First-principles data

[HSE06] P vacancy near the pseudomorphic In0.5Ga0.5P/GaAs(001) interface, 0.7 Å into the In0.5Ga0.5P from interface 1, at a site bonded to 3 Ga + 1 In (remark: one site in one model; one charge is only metastable; includes a wider rearrangement of the stack; not converged with the cell's size; this method missed its lab check): thermodynamic charge transition level ε(-2/-3) referenced to the In0.5Ga0.5P valence band maximum = 1.61 eV, depth of the (-2/-3) level below the In0.5Ga0.5P conduction band minimum = 0.15 eV